Computed values

When Au2Cu2InAg (I4mm) is calculated with MACE-MPA-0 (machine-learned potential), the volume is 18.0 Å3/atom.
We ran PET-MAD-S 1.6 (machine-learned potential) on CdSnF6 (R-3) (+1.5% biaxial strain in the (0001) plane) (remark: doubtful: it relaxed to a cell whose proportions differ from the given one's by over 8%) and found that its energy relative to the unstrained structure is 0.403 meV atom⁻¹ and its avg. in-plane stress (+ = tension) is 0.266 GPa.
We ran SevenNet-0 (machine-learned potential) on Ca2ScVO6 (No. 87) (-1% equibiaxial strain in (001)) and found that its volume is 11.7 Å3/atom.
When unstrained Fe0.5Co0.5 (alloy) is measured, the ordered moment is 2.9 μB (for Fe, neutron diffraction). When CoFe (No. 65) ((001) biaxial strain, ε_∥ = -3%, ε_⊥ = 0) is calculated with GGA-PBE, the density of electronic states g(E) within roughly 0.2 eV on either side of the Fermi level is 0.890 states/eV per atom, the electron spin polarization in an energy window around E_F is -60.72 %, the maximum local spin moment is 2.521 Bohr magnetons, the energy relative to the unstrained structure is 32.66 meV atom⁻¹ and the avg. in-plane stress (+ = tension) is -16.15 GPa.
When an ultrathin sheet of GeSb2STe3 (uniaxial Δa/a_0 = -0.8%, with a the shortest lattice vector) is calculated with HSE (remark: doubtful), the ionization potential (IP) is 4.54 eV.
When WMo2N3 (No. 12) ([100]–[010] shear strain: +1.8%) is calculated with DFT-LDA, the density of electronic states g(E) within roughly 0.4 eV on either side of the Fermi level is 0.467 states/eV per atom.
We ran GFN1-xTB (tight binding) on CaF2-type nickel disilicide (+1.2% [001] uniaxial strain) (remark: without LO-TO splitting) and found that its maximum zone-center phonon frequency (no LO-TO splitting) is 194 cm-1.
When Si2C3 (No. 119) (+2.4% [001] uniaxial strain) is calculated with CHGNet 0.3.0 (machine-learned potential), the volume is 9.6 Å3/atom.
When an ultrathin sheet of ScSbSeTe2 is calculated with r²SCAN (remark: doubtful), the CBM depth below vacuum is 5.07 eV.
We ran PET-OMAD-S (machine-learned potential) on magnesium dioxide (No. 166) and found that its volume is 10.0 Å3/atom.
We ran GGA-PBEsol on Si5Ge2CSn2 (No. 44) and found that its volume is 20.8 Å3/atom.
When HgMgSeTe (No. 160) is calculated with GGA-PBE, the enthalpy of formation is -0.63 eV per atom.
When BaSrPb2O6 (No. 123) is calculated with DFT-LDA (remark: doubtful), the density of electronic states g(E) within roughly 0.2 eV on either side of the Fermi level is 0.081 states/eV per atom.
When ZrSiC2 (No. 156) (ordering with P3m1 symmetry, 25% of pairs unlike) is calculated with HSE06@PBE, the computed band-gap energy is 1.38 eV.
We ran SevenNet-l3i5 (machine-learned potential) on Co3Pt2Cu3 (P4mm) (-2% biaxial strain in the (001) plane) and found that its volume is 12.3 Å3/atom.
When CdZnTe2 (No. 8) (-3% equibiaxial strain in (001)) is calculated with bond-order (force field), the volume is 29.6 Å3/atom.